rev-vdW-DF2 with spin-orbit coupling gives a PtS2 monolayer on a polar single-layer α-In2Se3 substrate (commensurate 2×2/√3×√3 heterobilayer, twist angle 30°, strain applied to the polar layer, whose dipole points away from PtS2 on its 6-fold coordinated face) (remark: not checked against measurements) a valence band edge of PtS2 relative to the vacuum below the polar layer of -5.135 eV.